When monoclinic Hf2TiO (Cc, #9) is calculated with r²SCAN, the average of the 2 shortest interatomic distances from the Ti site is 2.125 angstrom.